When HfO₂–ZrO₂–TiO₂ glass (59 mol% HfO₂, 35 mol% ZrO₂, 6 mol% TiO₂) is calculated with r²SCAN (remark: a learned potential made the glass), the static dielectric constant is 20.0. We ran r2SCAN with HSE06's shift on ZrO₂–Bi₂O₃–TeO₂ glass (48.2 mol% ZrO₂, 20.5 mol% Bi₂O₃, 31.3 mol% TeO₂) (remark: a learned potential made the glass) and found that its calculated Tauc gap is 3.75 eV and its refractive index at 633 nm is 2.189. When amorphous B52Si22Al18La8 oxide is calculated with r2SCAN+rVV10 (remark: a learned potential made the glass), the density is 2.543 g/cm³, the Young's modulus is 52.2 GPa, the mean coordination of the cations is 3.83, the mean bond length is 1.701 Å and the formation energy is -2.85 eV/atom. When Al₂O₃–HfO₂–ZrO₂–SiO₂ glass (30.7 mol% Al₂O₃, 26.1 mol% HfO₂, 24.8 mol% ZrO₂, 18.3 mol% SiO₂) is calculated with r2SCAN with HSE06's shift (remark: a learned potential made the glass), the calculated Tauc gap is 5.52 eV and the refractive index at 633 nm is 1.867.